Simulation summary

## Mn2 Zn5 (space group C2/c), (110) face, 8.6 Å thick layer
r2SCAN results
remark: not the ground state
surface energy: 1.29 J/m²